| Formula | Space group | Functional | Remark | Result |
|---|---|---|---|---|
| NaTaWN4 | Pm, No. 6 | r²SCAN | - | density 7.85 g/cm³; energy above competing phases 58 meV/atom; cohesive energy 5.95 eV/atom |
| AuVSe3 | P-3m1, No. 164 | r²SCAN+rVV10 | the magnetic order is undecided | largest atomic moment 1.18 μB; magnetisation 0.00 T; size of the spin polarisation at Fermi level 0.00 %; lead of parallel spins over the best other order 0.0 meV per magnetic atom |
| MgSi5 | Cmcm | GGA-PBEsol | - | density 2.25 g/cm³ |
| Ba2La4Al3Ti2WO18 | P1, No. 1 | HSE | - | theoretical band gap 1.03 eV |